Computed values

When LiSb₃Ti₂ (P4̄m2, No. 115) is calculated with PET-OMAD-S (machine-learned potential) (remark: without LO-TO splitting), the highest zone-center phonon frequency is 410 cm-1.
We ran PBEsol on Al₆BaCu (P4/mmm, No. 123) and found that its formation energy is -0.2 eV/atom.
We ran DD-r2SCANH+SOC on BeCd₂Te₃ (P3m1, No. 156) (-1.2% equibiaxial strain in (0001)) and found that its theoretical band gap is 1.9 eV.
We ran HSE06 on BaInPtZn (R3m, No. 160) (remark: doubtful: it includes the strain energy of another functional's geometry) and found that its formation energy is -0.6 eV/atom.